Mg3Sc4Hf in P4/mmm
functional: HSE06
calculated band-gap energy: 0.0 eV

tetragonal Fr2NaGaCl5F in I4mm, shear strain of +1.8% between the [110] and [001] directions
functional: r²SCAN
E_strained − E_unstrained: 0.455 meV per atom
shear component of the stress tensor: 0.311 GPa

rhombohedral francium potassium fluoride FrKF2 in R-3m, under biaxial strain of -2.4% in the (0001) plane
functional: CAM-B3LYP
calculated minimum direct band gap: 10.27 eV

SrCaNBr in P-3m1
functional: GGA-PBEsol
formation enthalpy: -1.5 eV per atom

NaSbS2 in Pm
functional: LDA
remark: doubtful: it includes the strain energy of another functional's geometry
formation enthalpy: -0.8 eV per atom

Ru3Al5 in Amm2
functional: r2SCAN+SOC
atomic volume: 14 Å³/atom

monoclinic gallium niobium oxide GaNbO4 in C2/m, under biaxial strain of +3% in the (010) plane
functional: DD-r2SCANH+SOC
calculated band-gap energy: 6.3 eV

tetragonal intermetallic HfNbMn2 in P4/mmm
functional: r²SCAN
density of states within about 0.2 eV of the Fermi energy: 0.598 states/eV per atom
avg. Fermi velocity v_F: 4.531 10⁵ m/s
spin polarization near E_F: -53.18 %
maximum spin magnetic moment on a single atom: 0.600 Bohr magnetons

monoclinic Li3AgBr3I in Cm
functional: HSE06
CBM effective mass: 0.37 m0

La2GaAl in R3m
functional: rVV10+SOC
density of states within about 0.2 eV of the Fermi energy: 0.704 states/eV per atom

triclinic potassium zinc fluoride K3ZnF6 in P-1
functional: HSE03
atomic volume: 17 Å³/atom

NbPt3 in Pm-3m, +1% biaxial strain in the (001) plane, other dimensions held
functional: HSE06
lowest zone-centre optic mode frequency (negative when imaginary): 95.12 cm-1